Simulation summary

DFT-PBEsol predicts that the band of the bend of OH bonded to Ru and Si (one mode per cell) at the reacting site before the step O-Ru(C5H5)* + H2O + H2O → O-Ru(OH)* + CpH + H2O (earlier: RuCp2 binds at O-H and loses Cp as CpH) on α-cristobalite SiO2(101) with 4.9 single silanols per nm² (1.6 nm² cell) (remark: not checked against measurements) has a per-cell infrared absorption intensity for light polarized normal to the surface of 7.8 km/mol.

r²SCAN+rVV10 gives the band of the Si-O stretch of OH bonded to Hf and Si (2 modes per cell) at the reacting site after the step O-H* + HfCl4 → O-HfCl3* + HCl on silicon (111) surface terminated with one OH group per outermost atom (simulation cell of 1.2 nm²) (remark: not checked against measurements; an idealized termination; the product may have lower forms) a per-cell infrared absorption intensity for light polarized normal to the surface of 26 km/mol.